Computed values

harmonic transition-state theory on optB88-vdW//rev-vdW-DF2 predicts that (CH3)3CNH2(ads) → CH3C(CH2)(CH3)NH2(ads) + H(ads) on acetylacetonate-covered Rh(111) (1.9 ligands/nm²) (1.57 nm² cell, acac: acetylacetonate) (remark: the same calculation in rev-vdW-DF2 missed its lab check on clean surfaces' barriers; any barrier to entering the layer is left out; may be too fast, as any rise to the separated fragments isn't counted) has a log10 of the reactive uptake coefficient at 300 °C, excluding site blocking by the layer of 0.0. harmonic transition-state theory on rev-vdW-DF2 predicts that CH3CH(CH3)OH(ads) → CH3CH(CH3)O(ads) + H(ads) on acetylacetonate-covered Mo(110) (2.3 ligands/nm²) (1.75 nm² cell, acac: acetylacetonate) (remark: this method missed its lab check on clean surfaces' barriers; the layer has a lower arrangement that the search missed; any barrier to entering the layer is left out; may be too fast, as any rise to the separated fragments isn't counted) has a log10 of the reactive uptake coefficient at 300 °C, excluding site blocking by the layer of -0.2. harmonic transition-state theory on optB88-vdW//rev-vdW-DF2 gives the reaction Ru(PhEt)(chd)* → Ru(chd)* + PhEt* on Ru(10-15) precovered with 5.9 NH per nm² (1.69 nm² cell, PhEt: ethylbenzene, chd: 1,3-cyclohexadiene) (remark: the same calculation in rev-vdW-DF2 missed its lab check on clean surfaces' barriers; the layer rearranges into a higher form than its reference, and a lower one may exist; the search may have missed a lower arrangement of the layer; may be too fast, as any rise to the separated fragments isn't counted) a log10 of the reactive uptake coefficient at 300 °C, excluding site blocking by the layer of 0.0. harmonic transition-state theory on RPBE//rev-vdW-DF2 gives the reaction Ir(EtCp)(chd)* → Ir(EtCp)* + chd* on Ir(111) precovered with 5.6 NH per nm² (1.61 nm² cell, chd: 1,3-cyclohexadiene) (remark: the surface itself rearranges; counts from the reactant's rearranged layer; the top may be too high, as its layer is in a higher form than the reactant's; the search may have missed a lower arrangement of the layer; DFT didn't follow the whole path; may be too fast, as any rise to the separated fragments isn't counted) a log10 of the reactive uptake coefficient at 300 °C, excluding site blocking by the layer of -31.5.